First-principles data

| crystal | space group | case | functional | result |
|---|---|---|---|---|
| BaCuAs | P213 | (001) surface, 13.2 Å film | DFT-HSE06 | ionization energy 3.17 eV |
| ZnIr4La2Ge3 | P-4m2, #115 | neutral N in an interstitial position, 30-atom cell, from the pure elements | DFT-PBEsol | formation energy 0.67 eV |
| D019 Ir3Mo | - | Pt dopant on an Ir site, 1 in 18 | WC | density of states within about 0.4 eV of the Fermi level 0.674 states/eV per atom |
| Ga7PdY2 | P-4m2, #115 | Al dopant on a Ga site (site 2 of 5), 1 in 28 | DFT-r2SCAN | density of states within about 0.4 eV of the Fermi level 0.284 states/eV per atom |
| SnS2 | I-42d | Bi substituting for Sn, 1 in 10 | SCAN+rVV10 | net spin moment of the cell 0.999 μB; largest spin moment on one atom 0.149 μB |
| Ni4Pt5 | I4/mmm, #139 | - | DFT-r2SCAN | lattice constant a 8.085 Å; lattice constant c 3.703 Å; density 16.61 g/cm³; mean distance to the nearest neighbour 2.626 Å; shortest distance between two atoms 2.625 Å |
| Y6Bi3TeSe2 | C2/m | - | DFT-r2SCAN | shortest distance between two atoms 2.961 Å |
| Mo2WNbSi8 | I4/mmm, #139 | - | mBEEF | density of states within about 0.4 eV of the Fermi level 0.219 states/eV per atom |